First-principles data

[LAK on r2SCAN geometries] a-In–Ga–Zn–O with cation ratio In:Ga:Zn = 1:1:4, O atom (bonded to 1 In, 1 Ga and 2 Zn; 3.28 Å from the defect) at an O vacancy holding two H (charge +2; as one H on metal and a hydroxyl; the missing O was bonded to 4 Zn; nearest metals Zn at 2.0 Å, Zn at 2.3 Å, Zn at 2.3 Å, Zn at 2.3 Å and Zn at 3.5 Å) (remark: such values missed their lab check; a learned potential made the glass): quadrupole coupling C_Q of ¹⁷O = -1.62 MHz
[HSE06 ΔSCF on r2SCAN+rVV10 geometries] HfO2(-111) (monoclinic, hydroxylated, 2.3 terminal OH nm⁻² + 2.3 bridging OH nm⁻²), I atom (in HfI3; bonded to Hf, and to Hf of the surface; one of 2 alike) of reacted HfI4 (split into HfI3 (on Hf and O) and I (on Hf)), adsorption density 0.76 nm⁻² (remark: not checked against measurements; other products may be lower): core-level I 3d5/2 binding-energy shift (relative to I bonded to Hf in gaseous HfI4) = -1.85 eV
[r²SCAN] non-crystalline In-Zn oxide of metal composition In:Zn = 1:5, In atom (bonded to 5 O; to 6 O without the defect; 2.58 Å from the defect) at an O vacancy (charge +2; the missing O was bonded to 3 In and 2 Zn; nearest metals In at 2.5 Å, In at 2.5 Å, Zn at 2.5 Å, In at 2.6 Å and Zn at 2.7 Å) (remark: such values missed their lab check, which had only other elements; a learned potential made the glass): quadrupole coupling C_Q of ¹¹⁵In = 150 MHz, field-gradient asymmetry η = 0.55
[DD-PBE0 on r2SCAN geometries] an extra Al atom in hydrogenated amorphous silicon nitride (SiN:H) with 20% H, mean over cells' lowest sites (remark: not checked against measurements; the glass is a bond-switching model; an electronic state is unsure; charge or spin leaves the guest in some cells; the guest binds to a flaw of the glass in some cells): transition level above valence band (+1/0) = 4.23 eV
[PBEsol ΔSCF on r2SCAN+rVV10 geometries] dried non-crystalline SiO2 with strained, surface-exposed Si and free OH at an areal density of 1.4 nm⁻², O atom (bonded to H and O; donating an H bond to O) of intact adsorbed H2O2, adsorption density 0.69 nm⁻² (remark: its lab check passed, but had no case like this; one small patch, and a learned potential made the glass; the surface is metastable, as it has a lower form; less sure, as electrons probably drifted into a level that the hole pulls down): core-level O 1s binding energy (from the vacuum level of the adsorbate-free surface, calibrated to one measured line) = 539.99 eV, core-level O 1s binding-energy shift (relative to the substrate's own line) = 1.82 eV
[a collision-limit estimate on CCSD(T)//PBE0-D3(BJ) with Lindemann falloff] gas-phase reaction MoBr4 → MoBr3 + Br (remark: not checked against measurements): log10 of an upper bound on the rate constant in s⁻¹ (300 °C, in 100 Pa of N2) = -9.0
[r²SCAN] Al3Sc in Pm-3m, Ge migration by the vacancy mechanism, on Al's site, paired with a vacancy of Al (remark: not checked against measurements): solute-vacancy binding energy (positive if they attract) = 0.28 eV
[HSE06 on r2SCAN geometries] ZnO in P63mc, inversion domain boundary of the type IDB* on (10-10), under 2% tensile biaxial strain in the plane, repeated every 30 Å (remark: not checked against measurements; a shift away from the gap comes only from the repetition): calculated band gap narrowing = -0.009 eV, valence band edge relative to the perfect crystal's = 0.006 eV, conduction band edge relative to the perfect crystal's = 0.016 eV
[HISS] interstitial H in amorphous In-Zn oxide (In:Zn = 2:1), 168-atom sample no. 2, Fermi level at the conduction band minimum, against ½H2 (remark: a learned potential made the glass; not checked against measurements; includes a lasting rearrangement of the glass): formation energy at the most stable site (charge -1, as a hydroxyl beside two trapped electrons) = -0.43 eV
[harmonic transition-state theory on RPBE//rev-vdW-DF2] elementary step SiH3SiH2* + * → SiH3* + SiH2* on Si-terminated Mo3Si(110): log10 of the backward rate constant in s⁻¹ (300 °C, per site at unit coverages) = 7.2
[HISS] Mg_Ga + H near the interface of amorphous HfO2 on amorphous InGa3Zn2O8, in the amorphous InGa3Zn2O8, 2.9 Å away from interface 1 (remark: one site in one model; not checked against measurements): passivation reaction energy (negative if exothermic) exchanging atoms with H2 molecules (Fermi level at mid-gap of amorphous InGa3Zn2O8) = -2.61 eV
[harmonic transition-state theory on optB88-vdW//rev-vdW-DF2] SiHF3* dissociation to SiHF2* + F* at the (211) surface of rhodium (remark: the same calculation in rev-vdW-DF2 missed its lab check on barriers; it probably has a faster way to split; DFT didn't follow the whole path): log10 of the forward rate constant in s⁻¹ (200 °C) = 5.0, log10 of the forward rate constant in s⁻¹ (300 °C) = 6.2, log10 of the forward rate constant in s⁻¹ (400 °C) = 7.0, log10 of the backward rate constant in s⁻¹ (300 °C, per site at unit coverages) = 7.7, log10 of the reaction probability per collision from the gas (300 °C) = -6.5
[rev-vdW-DF2//r2SCAN+rVV10] (0001) surface of cobalt carrying 4.8 Br per nm² on the terrace, etch step *CoBr + *Br → CoBr2(g) (the Co is an adatom, and takes Br from the terrace), simulation cell with a 0.84 nm² cross-section parallel to the surface (remark: not checked against measurements): activation barrier = 0.04 eV
[B2GP-PLYP-D3(BJ)//ωB97X-D3(BJ)] gas-phase dissociative ionization e⁻ + HfCpF3 → HfCpF2⁺ + F + 2 e⁻ (remark: not checked against measurements): thermochemical threshold energy at 0 K = 13.47 eV
[r²SCAN] Al substituting for W at the coincidence interface of tetragonal WSi2(110) with Ti-terminated TiN(111), solute coverage 1 atom per 0.71 nm², 4:9 coincidence cell, 0.2° rotation, TiN strained 1.2% and 0.4% (remark: this method missed its lab check; an idealized interface, with no sites tried inside the TiN; the conductor would break within itself first): Rice-Wang change in the work of separation per solute atom (negative if embrittling) (solute on the WSi2 fracture surface) = -1.14 eV, change in the work of separation per area (solute on the WSi2 fracture surface) = -0.26 J/m²
[CCSD(T)//ωB97X-D3(BJ)] gaseous BBrI, name: bromoiodoboron (remark: not checked against measurements; spin-contaminated): vertical electron affinity = 0.94 eV
[r²SCAN] extra calcium atom in amorphous SiOₓ where x = 1.5, +1 charge state, average over supercells (remark: the glass is a bond-switching model; charge or spin leaves the guest in some cells): net spin moment (at the transition state of migration) = 1 μB, distance from Ca to its nearest atom (at the transition state of migration) = 2.24 Å, strain energy of the glass (at the transition state of migration) = 0.62 eV
[r2SCAN+rVV10] β-Si3N4(0001) with 6.0 NH2 and 6.0 NH per nm², band of the antisymmetric N-H stretch of weakly hydrogen-bonded NH2 bonded to Si (4 modes per cell) at the reacting site before the step N-H* + Hf(MeCp)2Me(OMe) → N-Hf(MeCp)2(OMe)* + CH4, 1.5 nm² cell (remark: such values missed their lab check in r2SCAN+rVV10; rough for a hydrogen-bonded group): anharmonic wavenumber (Morse estimate) = 3441 cm-1
[rev-vdW-DF2] surface reaction AlH(CH3)2_ads → Al(CH3)2_ads + H_ads on RhAl(110), Al/Rh termination (remark: this method missed its lab check): energy of the transition state relative to the gas-phase reactant = -2.38 eV
[r2SCAN ΔSCF] Pt/a-ZrO2/Pt junction with (111)-oriented electrodes, Zr atom (bonded to 7 O at 2.06 to 2.40 Å; 4.8 Å into the amorphous ZrO2 from the electrode's outer plane) in a stack (remark: atoms' shifts narrowly missed their lab check; one small model of the interface; the oxide's binding energies are probably too high): difference of the Zr 3d binding energy from that of gaseous ZrF4 (the solid's counted from the Fermi level, and the gas's from the vacuum level) = -9.63 eV
[HSE06 on r2SCAN geometries] non-crystalline In-Ga oxide of metal composition In:Ga = 1:5, In atom (bonded to 6 O; 3.88 Å from the defect) at an O vacancy holding one H (charge -1; as H on metal; the missing O was bonded to 3 Ga; nearest metals Ga at 1.8 Å, Ga at 1.9 Å, Ga at 2.2 Å, Ga at 3.3 Å and Ga at 3.9 Å) (remark: such values missed their lab check, which had only other elements; a learned potential made the glass; metals trap two of the electrons, and in HSE06 such forms are almost never as stable as charge +1): quadrupole coupling C_Q of ¹¹⁵In = 144 MHz
[LDA] polar orthorhombic (Pca21) ZrO2 with Mg on 3.12% of the cation sites and compensating vacancies on 1.56% of the O sites, (001) layer strained biaxially by -2%, random alloy modelled by a single Zr31MgO63 SQS, no domain walls, long axis as 1 and polarization direction as 3, fluorite taken as the nonpolar reference (remark: not checked against measurements; functionals disagree widely): piezoelectric constant d33,f of a clamped film (along its normal) = -2.30 pm/V
[ωB97M-V//r2SCAN+rVV10] F2 adsorbed on a bare anatase TiO2(101) slab, 0.86 intact molecules per nm² (remark: not checked against measurements; at best metastable, as a reacted form is lower in r2SCAN+rVV10): adsorption energy (negative if bound) = -0.09 eV
[r²SCAN] a-In–Ga–Zn–O with cation ratio In:Ga:Zn = 2:1:2, O atom (bonded to 2 In and 2 Zn; 3.27 Å from the defect) at interstitial H (charge -1; as H on metal; nearest metals Zn at 1.6 Å, Ga at 1.8 Å, In at 3.0 Å, Zn at 3.5 Å and In at 3.5 Å) (remark: such values missed their lab check; a learned potential made the glass; usually not the lowest form at this charge; includes a lasting rearrangement of the glass): quadrupole coupling C_Q of ¹⁷O = -1.16 MHz, field-gradient asymmetry η = 0.67